Calculations on TiPTe (space group Immm) (keeping the TiPSe lattice) with MS0 yield an electronic density of states near the Fermi level (within about 0.2 eV) of 0.097 states/eV per atom. Calculations on Zn₂ScLa (space group Fm-3m) with vdW-DF3-opt1 (remark: doubtful: the average over energy may be far from the value at the Fermi level itself, and can even change the other way) yield an electronic density of states near the Fermi level (within about 0.2 eV) of 1.204 states/eV per atom. With rVV10, we obtain for Al₂Au₂SeTe₃ (space group P3m1) an electronic density of states near the Fermi level (within about 0.2 eV) of 0.759 states/eV per atom. With PBEsol+SOC, we obtain for SnPt₂Au (space group P4/mmm) an electronic density of states near the Fermi level (within about 0.2 eV) of 0.525 states/eV per atom. Calculations on Mg5Pt3 (space group Cmmm) with r2SCAN+SOC yield an electronic density of states near the Fermi level (within about 0.2 eV) of 0.289 states/eV per atom. With optB88-vdW, we obtain for AuNb₃ (space group P4/mmm) an electronic density of states near the Fermi level (within about 0.2 eV) of 0.952 states/eV per atom and an average Fermi velocity of 3.697 10⁵ m/s. With r²SCAN, we obtain for Pt₂MgSi (space group I4/mmm) (keeping the MgPt₂Ga lattice) an electronic density of states near the Fermi level (within about 0.2 eV) of 0.671 states/eV per atom, an average Fermi velocity of 4.367 10⁵ m/s, a Drude plasma energy ħω_p averaged over directions of 6.255 eV, an intraband plasma frequency ω_p (E ∥ ab) of 4.976 eV, a c-axis Drude plasma frequency of 8.237 eV and an orientation-averaged ρλ product of 9.033 10⁻¹⁶ Ω m². With r2SCAN+D3(BJ)-ATM, we obtain for CuV₂S₄ (space group Imm2) (at a pressure of 20 GPa) an electronic density of states near the Fermi level (within about 0.2 eV) of 0.572 states/eV per atom. With r²SCAN, we obtain for CoLa₃Sb (space group Pm-3m) an electronic density of states near the Fermi level (within about 0.2 eV) of 0.849 states/eV per atom. Calculations on Ti₃Te (space group Pm-3n) with HSE yield an electronic density of states near the Fermi level (within about 0.2 eV) of 1.019 states/eV per atom. Calculations on A15 vanadium-gallium (sheared by +3.6% between the [110] and [001] axes) with GGA-PBEsol yield an electronic density of states near the Fermi level (within about 0.2 eV) of 1.738 states/eV per atom, an energy difference ΔE with respect to the unstrained lattice of 0.787 meV per atom and a shear stress of 0.694 GPa. Calculations on NiIn2 (space group I4/mcm) with r²SCAN (remark: doubtful) yield an electronic density of states near the Fermi level (within about 0.2 eV) of 0.415 states/eV per atom.